Calculated properties

A neutral missing tantalum atom (next to 1 Al, 12 Cr and 3 Ta) in Ta3VCr7Al (P3m1, No. 156) (vs. pure elements, 36 atoms/cell) was studied in hybrid DFT (HSE06) (remark: doubtful: it includes the strain energy of another functional's geometry), where its defect formation enthalpy ΔHf equals 5.8 eV. A neutral titanium-on-tantalum antisite defect (site 2 of 2) in TiTa2NbC4 (R3m, No. 160) (vs. pure elements, 32 atoms/cell) was studied in MACE-MPA-0 (machine-learned potential), where its defect formation enthalpy ΔHf equals -0.8 eV. A neutral calcium self-interstitial in CaMgCu2P2 (P-3m1, No. 164) (vs. pure elements, 24 atoms/cell) was studied in PET-MAD-S 1.6 (machine-learned potential), where its defect formation enthalpy ΔHf equals 1.7 eV. A neutral missing palladium atom in Rh2PdZn9 (P4/mmm, No. 123) (vs. pure elements, 48 atoms/cell) was studied in SevenNet-0 (machine-learned potential), where its defect formation enthalpy ΔHf equals 1.5 eV.